First-principles data

Task: estimate the r2SCAN+rVV10 result for a shorted capacitor of polar (Pca21) HfO2 (001) between Ti-ended TiN(111) electrodes (8 cation planes thick, rock-salt TiN strained to fit the film, abrupt single-domain model, polarization counted from cubic fluorite, with 1/2 O removed for each outermost cation at its top interface) (remark: not checked against measurements; electrons in the film probably pin an interface's barrier).
Answer: ΔΦBn (mean of top and bottom interfaces, up minus down polarization) -0.58 eV